With HSE06@PBE, we obtain for Ge2Sb2S5 [Cm] a calculated band-gap energy of 0.45 eV.